DFT results

formula; symmetry; case; method; remark; overall reaction energy per atom removed [eV]
periodic bulk crystal of GaF3; R-3c; etch reaction GaF3(s) + 2 CH3SH(g) → GaF(SCH3)2(g) + 2 HF(g); ωB97M-V//r2SCAN+rVV10; only r2SCAN+rVV10 has a lab check's verdict; 2.37